Calculated properties

Q: What does DFT (LDA) give for barium magnesium hydride (Ba2MgH6) (#164)?
A: The absorption edge at α = 10 μm⁻¹ is 3.401 eV, the reflectance at 589 nm is 18.61 %, the n(589 nm) is 2.517, the Im(ñ) at 589 nm is 0.000, the n(193 nm) is 1.693 and the Im(ñ) at 193 nm is 1.618.

Task: estimate the TASK result for ordered Ba0.5Sr0.5In2O4 (#6).
Answer: absorption edge at α = 10 μm⁻¹ 4.830 eV, reflectance at 589 nm 8.498 %, n(589 nm) 1.823, Im(ñ) at 589 nm 0.000, n(193 nm) 2.083 and Im(ñ) at 193 nm 0.372

Q: What does DFT (PBEsol) give for wurtzite beryllium selenide (#186)?
A: The absorption edge at α = 10 μm⁻¹ is 4.534 eV, the reflectance at 589 nm is 21.09 %, the n(589 nm) is 2.699, the Im(ñ) at 589 nm is 0.000, the n(193 nm) is 2.711 and the Im(ñ) at 193 nm is 2.738.

Task: estimate the hybrid DFT (HSE06) result for ordered Cd2Si0.5Ge0.5Se4 (#38).
Answer: absorption edge at α = 10 μm⁻¹ 3.245 eV, reflectance at 589 nm 19.77 %, n(589 nm) 2.601, Im(ñ) at 589 nm 0.000, n(193 nm) 1.966 and Im(ñ) at 193 nm 1.645

Q: What does DFT (r2SCAN) give for KAsF4 (#5)?
A: The absorption edge at α = 10 μm⁻¹ is 5.529 eV, the reflectance at 589 nm is 4.485 %, the n(589 nm) is 1.537, the Im(ñ) at 589 nm is 0.000, the n(193 nm) is 1.608 and the Im(ñ) at 193 nm is 0.159.

Task: estimate the DFT (r2SCAN) result for Mg2ZnBN3 (#139).
Answer: absorption edge at α = 10 μm⁻¹ 3.750 eV, reflectance at 589 nm 16.40 %, n(589 nm) 2.356, Im(ñ) at 589 nm 0.102, n(193 nm) 2.148 and Im(ñ) at 193 nm 0.906

Task: estimate the DFT (r2SCAN) result for LaYLu2O6 (Pmn21).
Answer: absorption edge at α = 10 μm⁻¹ 5.264 eV, reflectance at 589 nm 12.77 %, n(589 nm) 2.112, Im(ñ) at 589 nm 0.000, n(193 nm) 2.647 and Im(ñ) at 193 nm 0.691

Task: estimate the DFT (PBEsol) result for Mg2Ga2AlVS6Se2 (#8).
Answer: absorption edge at α = 10 μm⁻¹ 2.524 eV, reflectance at 589 nm 23.61 %, n(589 nm) 2.887, Im(ñ) at 589 nm 0.090, n(193 nm) 2.119 and Im(ñ) at 193 nm 1.832

Q: What does WC give for Rh2BiPS2 (#4)?
A: The absorption edge at α = 10 μm⁻¹ is 1.183 eV, the reflectance at 589 nm is 52.38 %, the n(589 nm) is 4.541, the Im(ñ) at 589 nm is 2.727, the n(193 nm) is 1.548 and the Im(ñ) at 193 nm is 1.838.

Q: What does MVS give for Be8S7O (#44)?
A: The absorption edge at α = 10 μm⁻¹ is 5.845 eV, the reflectance at 589 nm is 14.64 %, the n(589 nm) is 2.239, the Im(ñ) at 589 nm is 0.000, the n(193 nm) is 3.350 and the Im(ñ) at 193 nm is 0.421.

Task: estimate the GW (G0W0 from HSE06) result for copper gallium bromide (CuGaBr4) (#5).
Answer: absorption edge at α = 10 μm⁻¹ 4.680 eV, reflectance at 589 nm 10.44 %, n(589 nm) 1.955, Im(ñ) at 589 nm 0.000, n(193 nm) 2.594 and Im(ñ) at 193 nm 0.107

Q: What does hybrid DFT (HSE06) give for ordered AgBS0.5Se1.5 (#1)?
A: The absorption edge at α = 10 μm⁻¹ is 3.419 eV, the reflectance at 589 nm is 24.01 %, the n(589 nm) is 2.922, the Im(ñ) at 589 nm is 0.000, the n(193 nm) is 2.291 and the Im(ñ) at 193 nm is 2.030.